Crystal & Symmetry & Theory & D(E) averaged from about 0.4 eV below to about 0.4 eV above E_F [states/eV per atom] \\
\hline
Hf3Se4Te2 & #156 & HSE06+D3(BJ) & 0.096 \\
Co3Si (cobalt silicide) & #194 & rev-vdW-DF2 & 1.313 \\